Simulation summary

splitting of chemisorbed SiBrCl₃ into adsorbed SiBrCl₂ and a chlorine adatom on Si-terminated C54-type TiSi₂(111) was studied in r2SCAN+rVV10//rev-vdW-DF2 (remark: the same calculation in rev-vdW-DF2 missed its lab check), where its reaction barrier measured from the adsorbed reactant equals 0.70 eV and its transition-state energy relative to the gas-phase reactant equals 0.28 eV. Within r2SCAN+rVV10//rev-vdW-DF2, CH₃CH(CH₃)CHC(CH₃)CH₃* → CH₃C(CH₃)CHC(CH₃)CH₃* + H* on Ru(101̄1) (remark: the same calculation in rev-vdW-DF2 missed its lab check) is found to have a reaction barrier measured from the adsorbed reactant of 0.16 eV and a transition-state energy relative to the gas-phase reactant of -1.71 eV. the reaction BF* → B* + F* on Mo(110) precovered with 23.2 B per nm² (1.12 nm² cell) was studied in r2SCAN+rVV10//rev-vdW-DF2 (remark: the same calculation in rev-vdW-DF2 missed its lab check on clean surfaces' barriers; the barrier may be too high, as the path starts above the reactants' lowest state), where its reaction barrier measured from the adsorbed reactant equals 1.56 eV, its Ea of the reverse step, with the products adsorbed apart as the reference equals 1.72 eV and its ETS(covered) − ETS(clean), both relative to the gas phase equals -0.27 eV. CH₂CHCCH₂* → CH₂CHCCH* + H* on Rh(211) was studied in r2SCAN+rVV10//rev-vdW-DF2 (remark: the same calculation in rev-vdW-DF2 missed its lab check; the slab's lower magnetic state isn't used), where its reaction barrier measured from the adsorbed reactant equals 0.28 eV.